Simulation summary

Q: What does PBEsol ΔSCF on r²SCAN+rVV10 geometries give for a surface Al atom (bonded to 8 Al, and to Mo of the adsorbate; 0.1 Å below the adsorbate-free surface's top heavy atom) beside reacted MoF6 (split into F4Mo (on Al) and 2 × F (on Al)) on bare Al(111) (coverage 0.91 per nm²) (remark: its lab check passed, but had no case like this; other products may be lower)?
A: The EB(Al 2p3/2) (EF = 0, calibrated to one experimental line) is 72.29 eV and the Al 2p3/2 chemical shift referenced to the substrate's own Al 2p3/2 line is -0.35 eV.

Q: What does HSE06 ΔSCF on r²SCAN+rVV10 geometries give for a surface Al atom (bonded to 3 O, and to O of the adsorbate; 0.3 Å above the adsorbate-free surface's top heavy atom) beside intact adsorbed COS on bare α-Al2O3(0001) (coverage 0.73 per nm²) (remark: its lab check passed, but had no case like this; its calibration, in a metal, may not carry over)?
A: The Al 2p3/2 core-level binding energy (CLBE, from the surface's pre-adsorption vacuum level, aligned to one measured peak) is 78.85 eV.

Q: What does r²SCAN ΔSCF on r²SCAN+rVV10 geometries give for a surface Al atom (bonded to 3 N; 1.9 Å below the adsorbate-free surface's top heavy atom) beside intact adsorbed ZnEt2 on F/AlN(0001) at θ = 0.75 F per surface Al (surface coverage 1.00 nm⁻²) (remark: its lab check passed, but had no case like this; the slab has an unscreened polarization field; the slab's own field lowers the top's lines by roughly 0.55 eV against the substrate's; its calibration, in a metal, may not carry over; at best metastable, as a reacted form is lower; a bond of the surface opens)?
A: The Al 2p3/2 core-level binding energy (CLBE, from the surface's pre-adsorption vacuum level, aligned to one measured peak) is 80.75 eV.

Q: What does PBEsol ΔSCF on r²SCAN+rVV10 geometries give for an Al atom (bonded to 3 C, and to O of the surface) of intact adsorbed AlMe3 on amorphous HfO2 surface at a coverage of 6.7 F atoms per nm² (surface coverage 0.84 nm⁻²) (remark: its lab check passed, but had no case like this; one small patch, and a learned potential made the glass; the surface is metastable, as it has a lower form; its calibration, in a metal, may not carry over)?
A: The Al 2p3/2 core-level binding energy (CLBE, from the surface's pre-adsorption vacuum level, aligned to one measured peak) is 78.16 eV.